Crystal & Space group & Method & Calculated band gap [eV] \\
\hline
Al₇AsP₂Sb₄ & R3m, No. 160 & DFT-PBEsol & 0.3 \\
K₂PdSe₂ & Cmc2₁, No. 36 & OFR2 & 1.1 \\